DFT results

- slab model of the monoclinic HfO₂ (1̄11) surface (P21/c, free-standing, 5 cation layers), 2 substitutional (NH)_O per 44 Å² of each surface: one-shot HSE06 on r2SCAN+rVV10 orbitals and geometries (remark: not checked against measurements; sensitive to the arrangement of H; the k-mesh can miss a band edge) electron affinity E_vac − EC (bulk EC, avg. of both faces) 1.07 eV